An In atom (bonded to 5 O; to 6 O without the defect; 2.32 Å from the defect) at an O vacancy (charge +2; the missing O was bonded to 3 In and 1 Ga; nearest metals Ga at 2.2 Å, In at 2.2 Å, In at 2.3 Å, In at 2.6 Å and Ga at 3.4 Å) in amorphous InGaZnO4 was studied in LAK on r2SCAN geometries (remark: such values missed their lab check, which had only other elements; a learned potential made the glass), where its quadrupole coupling C_Q of ¹¹⁵In equals -193 MHz.